Computed values

compound, space group, case, functional, remark, result
ordered CdSe0.5Te0.5, P-4m2, "biaxial ε_∥ = +1%, (001) plane", PET-MAD-S 1.6 (machine-learned potential), -, E(ε) − E(0) 0.687 meV per atom; half-trace of the in-plane stress tensor (compression negative) 0.317 GPa
C2Hf5N3, R-3m, "biaxial ε_∥ = -1.2%, (0001) plane", MACE-MPA-0 (machine-learned potential), -, E(ε) − E(0) 6.145 meV per atom; half-trace of the in-plane stress tensor (compression negative) -6.979 GPa
Cu2KSe4Ta, Ama2, "biaxial ε_∥ = +2%, (010) plane", PBEsol, -, E(ε) − E(0) 2.534 meV per atom
AlBP2, P3m1, "under biaxial strain of +2% in the (0001) plane, other dimensions fixed", PET-OMat-S (machine-learned potential), -, E(ε) − E(0) 8.916 meV per atom; half-trace of the in-plane stress tensor (compression negative) 4.269 GPa
rhombohedral AgBiSe2, R-3m, +1.6% biaxial strain in the (10-10) plane, PBE, -, E(ε) − E(0) 2.752 meV per atom; half-trace of the in-plane stress tensor (compression negative) 1.179 GPa
CGe3Si4, P-43m, "biaxial ε_∥ = +1.5%, (001) plane", PET-MAD-S 1.6 (machine-learned potential), -, E(ε) − E(0) 4.296 meV per atom; half-trace of the in-plane stress tensor (compression negative) 2.490 GPa
Al5W, P6_322, uniaxial strain ∥ [0001]: -0.8%, PET-MAD-S 1.6 (machine-learned potential), -, "E(ε) − E(0) 0.757 meV per atom; σ (uniaxial, tension positive) -1.966 GPa"
Al2CS, R3m, -1% uniaxial strain along [1-100], PBEsol, -, "E(ε) − E(0) 0.910 meV per atom; σ (uniaxial, tension positive) -1.891 GPa"
Co9S8, Fm-3m, "+2.25% biaxial strain in the (001) plane, other dimensions held", PBE, doubtful, E(ε) − E(0) 11.83 meV per atom
ordered WS0.75Se0.5Te0.75, Pm, "biaxial ε_∥ = -1.5%, (001) plane", r2SCAN+rVV10, -, E(ε) − E(0) 7.452 meV per atom; half-trace of the in-plane stress tensor (compression negative) -3.468 GPa
CoNiSi4, P4/mmm, "biaxial ε_∥ = +3%, (001) plane", PBEsol, doubtful, E(ε) − E(0) 15.48 meV per atom
WZ InP, -, [11-20]–[1-100] shear strain: +4.5%, PBE, -, E(ε) − E(0) 5.173 meV per atom; shear stress 1.391 GPa
AsIn3P2, P3m1, "biaxial ε_∥ = -1%, (0001) plane", GFN1-xTB (tight binding), -, E(ε) − E(0) 1.788 meV per atom; half-trace of the in-plane stress tensor (compression negative) -1.079 GPa
In2S3, R-3c, "biaxial ε_∥ = +1.6%, (0001) plane", BLYP, -, E(ε) − E(0) 4.572 meV per atom; half-trace of the in-plane stress tensor (compression negative) 1.799 GPa
Cl2F2Ti, Cmmm, "biaxial ε_∥ = -1%, (010) plane", rev-vdW-DF2, -, E(ε) − E(0) 2.896 meV per atom; half-trace of the in-plane stress tensor (compression negative) -1.731 GPa
Hf3S2Se2Te2, -, "sheet, in-plane strain: +0.5%, biaxial", MACE-MPA-0 (machine-learned potential), -, E(ε) − E(0) 0.406 meV per atom; mean in-plane stress (σ_xx + σ_yy)/2 (negative in compression) 0.313 N/m
VIrSi2, Pmc21, -3% biaxial strain in the (001) plane, PET-MAD-S 1.6 (machine-learned potential), -, E(ε) − E(0) 12.62 meV per atom; half-trace of the in-plane stress tensor (compression negative) -5.103 GPa
ordered Mg0.6Zn0.4O, R-3m, uniaxial strain ∥ [0001]: +3%, SevenNet-l3i5 (machine-learned potential), -, "E(ε) − E(0) 6.636 meV per atom; σ (uniaxial, tension positive) 7.348 GPa"
O5SbV, Amm2, [001]–[010] shear strain: +4.5%, PBE, -, E(ε) − E(0) -0.139 meV per atom; shear stress 0.252 GPa
CuTaS3, Pnma, "+2% biaxial strain in the (001) plane, other dimensions held", SevenNet-0 (machine-learned potential), -, E(ε) − E(0) 4.496 meV per atom; half-trace of the in-plane stress tensor (compression negative) 1.704 GPa
Cs2CrCl4, I4/mmm, "+2% biaxial strain in the (001) plane, other dimensions held", SevenNet-l3i5 (machine-learned potential), -, E(ε) − E(0) 2.929 meV per atom; half-trace of the in-plane stress tensor (compression negative) 0.695 GPa
ordered LaPd2Ga1.5Al1.5, P6/mmm, "biaxial ε_∥ = +2%, (10-10) plane", PBEsol, doubtful, E(ε) − E(0) 8.717 meV per atom
wurtzite CdS, P6_3mc, [11-20]–[0001] shear strain: +6.75%, Stillinger-Weber (force field), -, E(ε) − E(0) 13.74 meV per atom; shear stress 2.637 GPa
KLaTi2O6, I-42m, +1% uniaxial strain along [001], PBEsol, -, "E(ε) − E(0) 0.866 meV per atom; σ (uniaxial, tension positive) 2.490 GPa"